DFT results

Calculations on a free-standing (100) slab of monoclinic (P21/c) Hf0.5Zr0.5O2 with 3 cation layers (alternating Hf and Zr planes, bare surfaces) with r2SCAN+rVV10 (remark: not checked against measurements; it may have no barrier to the lower form; only metastable) yield a mean bond length in cation layer 1 (counted from the face with the higher vacuum level) of 2.082 Å, a mean bond length in cation layer 2 (counted from the face with the higher vacuum level) of 2.132 Å and a mean bond length in cation layer 3 (counted from the face with the higher vacuum level) of 2.021 Å.